rhombohedral Pd₃AuSb₈(0001) surface (R3̄), film thickness 3.8 Å
functional: r2SCAN
surface energy σ: 0.46 J/m^2

monoclinic KCl₂(010) surface (C2/m), film thickness 6.5 Å
functional: HSE06
ionization energy: 6.50 eV